Computed values

| Compound | Symmetry | System | Method | Energy relative to the unstrained cell [meV/atom] | Mean in-plane stress, positive in tension [GPa] |
|---|---|---|---|---|---|
| rhombohedral NaSn$_2$As$_2$ | R$\bar{3}$m, No. 166 | ε$_{biax}$ = -0.75% in the (0001) plane | PET-OMAD-S (machine-learned potential) | 0.791 | -0.689 |